The reaction SiHCl(g) → SiHCl* (addition to dangling bonds; the Si atom bridges the two sites) at the two atoms of one dimer (bare Si and bare Si) on otherwise H-covered Si(001) with a (2×1) reconstruction (cell cross-section 2.36 nm² parallel to the surface) was studied in r²SCAN+rVV10, where its newly formed Si–Si bond length in the product (shorter of two) equals 2.31 Å and its newly formed Si–Si bond length in the product (longer of two) equals 2.31 Å.